formula	symmetry	method	remark	result
rutile-type CrO2	-	r2SCAN+SOC	not the ground state	density of states within about 0.2 eV of the Fermi energy 0.364 states/eV per atom; maximum local spin moment 2.068 Bohr magnetons; magnitude of the largest atomic orbital magnetic moment 0.029 Bohr magnetons
Ca2Co3Ag	R-3m	HSE06	-	density of states within about 0.2 eV of the Fermi energy 0.275 states/eV per atom; spin polarisation of the electronic states near the Fermi level 3.44 %; maximum local spin moment 1.935 Bohr magnetons
In2Au4La	#139	PBEsol	-	density of states within about 0.2 eV of the Fermi energy 0.319 states/eV per atom; VRH shear modulus G 32.47 GPa; Hill Young's modulus E_H 88.66 GPa; elastic modulus C11 185.0 GPa; elastic modulus C12 83.27 GPa; elastic modulus C13 70.99 GPa
Sr4N2HCl	#166	optPBE-vdW	-	lowest q = 0 optical phonon frequency ν_opt (minus sign if imaginary) 42.86 cm⁻¹